First-principles data

At the BEEF-vdW level, NbPt (space group #10) shows a calculated band-gap energy of 0.00 eV. In experiments on NbPt (phase not stated), the band gap is 0 eV (a metal, no gap).
At the DFT (r2SCAN) level, SrTl2Se2O8 (space group #166) shows a formation energy per atom of -1.35 eV atom⁻¹.
According to DFT (LDA), V3PdN (space group #221) has a volume of 11.6 Å³ per atom.
At the DFT (r2SCAN) level, spinel Y2CdS4 shows a crystallographic density D_x of 3.905 g cm⁻³, a mean nearest-neighbour (NN) spacing of 2.619 Å, a unit-cell parameter a of 11.25 Å and an average nearest-neighbor distance at the 6-coordinate Y site of 2.736 Å. In experiments on it, the density is 3.94 g/cm³ (spinel, X-ray density) and a = 11.172 Å (spinel).
According to DFT (r2SCAN), Y2IrCo3 (space group #166) has a crystallographic density D_x of 9.316 g cm⁻³, a mean nearest-neighbour (NN) spacing of 2.673 Å, a unit-cell parameter a of 4.969 Å, a cell parameter along the c axis of 13.68 Å and an average nearest-neighbor distance at the 6-coordinate Co site of 2.554 Å.
At the PBEsol+D3 level, AuPS2 (space group #6) shows an electron effective mass m* of 0.36 m_0.
According to DFT-PBEsol, Ce2Rh3Al (space group R-3m) (on the lattice of La2Rh3Al) has a net magnetic moment μ of 0.13 μB per atom.
According to LAK, CaYAg2Ga4 (space group #38) (-4.5% uniaxial strain along [100], other dimensions held) has a calculated band-gap energy of 0.00 eV.
At the rSCAN level, Ba4SrO5 (space group #87) shows a formation energy per atom of -2.83 eV atom⁻¹.
According to SevenNet-0 (machine-learned potential), SrNb2O6 (space group #162) has a bulk modulus K of 86 GPa.
According to DFT (r2SCAN), Fe2Ru2Pt4Ni5 (space group #8) has an average nearest-neighbor distance at the 12-coordinate Ru site of 2.643 Å.
According to DFT-PBEsol, Co2Ti3Ge4 (space group #12) (remark: without LO-TO splitting) has a highest phonon wavenumber at q = 0 (without LO–TO splitting) of 333 cm⁻¹.
At the DFT-PBEsol level, Y4FeZn3 (space group #123) shows a formation energy per atom of -0.22 eV atom⁻¹.
According to PBEsol+DMFT, Cr2MoVN4 (space group P-6m2) (-2.25% biaxial strain in the (0001) plane) has a maximum dynamically screened moment of a d shell in the paramagnetic state of 0.430 μB, a largest instantaneous d-electron local moment of 1.906 μB and a mass enhancement factor of 1.462.
At the DFT (r2SCAN) level, Zr4Nb5 (space group P-3m1) shows a DOS near E_F (about ±0.2 eV) of 1.206 states/eV per atom.
At the DFT (r2SCAN) level, AuNi2InSn4 (space group #164) (+0.5% biaxial strain in the (11-20) plane) shows a unit-cell parameter a of 4.250 Å, a cell parameter along the c axis of 10.68 Å, a crystallographic density D_x of 9.026 g cm⁻³, a mean nearest-neighbour (NN) spacing of 2.645 Å, a shortest In nearest-neighbour distance of 2.680 Å and a longest center-to-vertex distance in the In coordination polyhedron of 2.680 Å.